Computed values

| compound | space group | theory | remark | result |
|---|---|---|---|---|
| tetragonal SiS2 | I-42d | PBEsol on HSE06 bands + SOC | - | μ_h (⊥ c, 300 K) 23.29 cm²/Vs; hole mobility along the c axis at 300 K 22.89 cm²/Vs; μ_p (∥ stress, 300 K) 23.29 cm²/Vs; average μ_h normal to the stress axis at 300 K 23.09 cm²/Vs |
| InO | I4/mmm | PBEsol on HSE06 bands + SOC | - | μ_h (⊥ c, 300 K) 8.329 cm²/Vs; hole mobility along the c axis at 300 K 234.3 cm²/Vs; μ_p (∥ strained plane, avg., 300 K) 8.329 cm²/Vs; μ_p normal to the strained plane at 300 K 234.3 cm²/Vs |
| AlGaInN3 | P3m1 | PBEsol on HSE06 bands + SOC | - | μ_h (⊥ c, 300 K) 44.20 cm²/Vs; hole mobility along the c axis at 300 K 3.102 cm²/Vs; μ_p (∥ stress, 300 K) 3.102 cm²/Vs; average μ_h normal to the stress axis at 300 K 44.20 cm²/Vs |
| ordered Sc0.25In0.25Al0.5N | R3m | PBEsol on HSE06 bands + SOC | - | μ_h (⊥ c, 300 K) 40.46 cm²/Vs; hole mobility along the c axis at 300 K 188.5 cm²/Vs; μ_p (∥ strained plane, avg., 300 K) 40.46 cm²/Vs; μ_p normal to the strained plane at 300 K 188.5 cm²/Vs |
| Zn2MgS3 | P3m1 | PBEsol on HSE06 bands + SOC | - | μ_h (⊥ c, 300 K) 29.12 cm²/Vs; hole mobility along the c axis at 300 K 6.859 cm²/Vs; μ_p (∥ strained plane, avg., 300 K) 29.12 cm²/Vs; μ_p normal to the strained plane at 300 K 6.859 cm²/Vs |
| ZnBeSTe | R3m | PBEsol on HSE06 bands + SOC | - | μ_h (⊥ c, 300 K) 249.7 cm²/Vs; hole mobility along the c axis at 300 K 66.13 cm²/Vs; μ_p (∥ stress, 300 K) 66.13 cm²/Vs; average μ_h normal to the stress axis at 300 K 249.7 cm²/Vs |
| SnTiS4 | P-3m1 | PBEsol on HSE06 bands + SOC | doubtful | μ_h (⊥ c, 300 K) 58.25 cm²/Vs; hole mobility along the c axis at 300 K 15.36 cm²/Vs; μ_p (∥ strained plane, avg., 300 K) 58.25 cm²/Vs; μ_p normal to the strained plane at 300 K 15.36 cm²/Vs |
| Rb2Mg2PAs | P4mm | PBEsol on HSE06 bands + SOC | doubtful: differences from other cells or methods may come from unequal k-meshes, smearings or other settings | μ_h (⊥ c, 300 K) 29.17 cm²/Vs; hole mobility along the c axis at 300 K 5.113 cm²/Vs |
| delafossite AgAlO2 | R-3m | PBEsol on HSE06 bands + SOC | - | μ_h (⊥ c, 300 K) 16.02 cm²/Vs; hole mobility along the c axis at 300 K 15.30 cm²/Vs; μ_p (∥ stress, 300 K) 16.02 cm²/Vs; average μ_h normal to the stress axis at 300 K 15.66 cm²/Vs |
| InAlN2 | R-3m | PBEsol on HSE06 bands + SOC | - | μ_h (⊥ c, 300 K) 52.73 cm²/Vs; hole mobility along the c axis at 300 K 119.2 cm²/Vs; μ_p (∥ strained plane, avg., 300 K) 85.95 cm²/Vs; μ_p normal to the strained plane at 300 K 52.73 cm²/Vs |
| ordered Cd0.5Zn0.5Se0.5Te0.5 | R3m | PBEsol on HSE06 bands + SOC | - | μ_h (⊥ c, 300 K) 181.3 cm²/Vs; hole mobility along the c axis at 300 K 44.95 cm²/Vs; μ_p (∥ strained plane, avg., 300 K) 113.1 cm²/Vs; μ_p normal to the strained plane at 300 K 181.3 cm²/Vs |
| AlBAs2 | P-4m2 | PBEsol on HSE06 bands + SOC | - | μ_h (⊥ c, 300 K) 1011 cm²/Vs; average μ_h normal to the stress axis at 300 K 1011 cm²/Vs |
| TaN | I4_1md | PBEsol on HSE06 bands + SOC | - | μ_h (⊥ c, 300 K) 6021 cm²/Vs; hole mobility along the c axis at 300 K 2842 cm²/Vs; μ_p (∥ strained plane, avg., 300 K) 6021 cm²/Vs; μ_p normal to the strained plane at 300 K 2842 cm²/Vs |
| ordered In0.25Ga0.25Al0.5N | I-42m | PBEsol on HSE06 bands + SOC | - | μ_h (⊥ c, 300 K) 59.59 cm²/Vs; hole mobility along the c axis at 300 K 57.60 cm²/Vs; μ_p (∥ strained plane, avg., 300 K) 59.59 cm²/Vs; μ_p normal to the strained plane at 300 K 57.60 cm²/Vs |
| rhombohedral Al4C3 | - | PBEsol on HSE06 bands + SOC | - | μ_h (⊥ c, 300 K) 29.84 cm²/Vs; hole mobility along the c axis at 300 K 11.76 cm²/Vs; μ_p (∥ strained plane, avg., 300 K) 20.80 cm²/Vs; μ_p normal to the strained plane at 300 K 29.84 cm²/Vs |
| Y2O2Se | P-3m1 | PBEsol on HSE06 bands + SOC | - | μ_h (⊥ c, 300 K) 44.31 cm²/Vs; hole mobility along the c axis at 300 K 6.413 cm²/Vs; μ_p (∥ strained plane, avg., 300 K) 44.31 cm²/Vs; μ_p normal to the strained plane at 300 K 6.413 cm²/Vs |